Computed values

Within r2SCAN+U, triclinic Cu3CdFeGaTa2O12 [P-1, #2] is found to have a shear modulus G of 99 GPa and a Young modulus of 258 GPa.

Within r2SCAN meta-GGA, rhombohedral YHfN2 [R-3m, #166] is found to have a shear modulus G of 164 GPa and a Young modulus of 396 GPa.

CaV2O4 [P-1] was studied in r2SCAN+U, where its shear modulus G equals 61 GPa and its Young modulus equals 156 GPa.

Within r2SCAN+rVV10, cubic TlLa6Te8 [Fm-3m, #225] is found to have a shear modulus G of 24 GPa and a Young modulus of 61 GPa.